According to r²SCAN on r²SCAN+rVV10 geometries, a surface Rh atom (bonded to 9 Rh, and to C and Al of the adsorbate; 0.2 Å above the adsorbate-free surface's top heavy atom) beside intact adsorbed AlMeCl2 on bare Rh(111) (coverage 1.01 per nm²) has a Rh Bader charge (ground state) of -0.21 e and an atoms-in-molecules (AIM) charge on Rh with the core vacancy present and its charge counted of -0.28 e.